Computed values

Formula & Space group & Functional & Remark & Bandgap calculated with spin–orbit coupling (SOC) [eV] & lab value \\
\hline
La$_{5}$Zn$_{2}$Sb & I4/mcm & DFT (r2SCAN) & - & 0.00 & - \\
SrPt$_{2}$Sn$_{2}$ & C2/m & DFT (r2SCAN) & - & 0.00 & - \\
ordered In$_{0.5}$Ga$_{0.5}$Sn$_{2}$ & Immm & DFT (r2SCAN) & - & 0.00 & - \\
V$_{7}$Au & Pm-3 & DFT (r2SCAN) & - & 0.00 & - \\
Cs$_{4}$Pm$_{3}$BiS$_{8}$ & R-3m & r2SCAN+rVV10 & 4f levels left out & 2.38 & - \\
SrPt$_{2}$O$_{4}$ & I4$_{1}$/a & hybrid DFT (HSE06) & - & 0.00 & - \\
La$_{2}$RuAuN & P4/mmm & hybrid DFT (HSE06) & - & 0.00 & - \\
BaTeSe$_{3}$ & P2$_{1}$/c & hybrid DFT (HSE06) & - & 0.00 & - \\
PdPtSe4 & C2/m & r2SCAN+rVV10 & - & 0.00 & - \\
Fe7Pt & Im-3m & DFT (r2SCAN) & - & 0.00 & - \\
HfTi$_{2}$V & P4/mmm & DFT (r2SCAN) & - & 0.00 & - \\
Ba$_{2}$Zn$_{2}$SnGe & P-6m2 & hybrid DFT (HSE06) & - & 0.00 & - \\
La$_{5}$AlTe$_{4}$ & I4/m & r2SCAN+rVV10 & - & 0.00 & - \\
ZrPd$_{6}$Pt$_{2}$ & C2/m & DFT (r2SCAN) & - & 0.00 & - \\
AgZnSb & Aem2 & DFT (r2SCAN) & - & 0.00 & - \\
K$_{2}$PdPtBr$_{6}$ & Fm-3m & hybrid DFT (HSE06) & - & 0.00 & - \\
Sr$_{2}$PtGe & P2$_{1}$/m & hybrid DFT (HSE06) & - & 0.00 & - \\
K$_{4}$Pa$_{3}$ZrTe$_{8}$ & R-3m & r2SCAN+rVV10 & - & 0.00 & - \\
Sc$_{3}$AgAu$_{2}$ & P-3m1 & DFT (r2SCAN) & - & 0.00 & - \\
TlAgTe$_{2}$ & P4/nmm & hybrid DFT (HSE06) & - & 0.00 & TlAgTe2 (phase not stated): band gap = 0.6 eV \\
La3YSn2 & Ibam & DFT (r2SCAN) & - & 0.00 & - \\
Zr5ZnSb9 & P4/n & DFT (r2SCAN) & - & 0.00 & - \\
Bi$_{2}$Ta$_{6}$O$_{19}$ & P6$_{3}$/mcm & hybrid DFT (HSE06) & - & 0.00 & - \\
ScMgPt$_{2}$ & Cmmm & DFT (r2SCAN) & - & 0.00 & - \\